Q: What does r2SCAN+D3(BJ) give for CsLiSnBr5Cl [P1]?
A: The energy relative to the composition-weighted average of CsLiSnCl₆ and CsLiSnBr₆ in their P312 forms is -0.996 meV per atom.

Task: estimate the PBEsol+D3(BJ) result for SnLiCsBr₄Cl₂ [C2, #5].
Answer: energy relative to the composition-weighted average of CsLiSnCl₆ and CsLiSnBr₆ in their P312 forms -1.457 meV per atom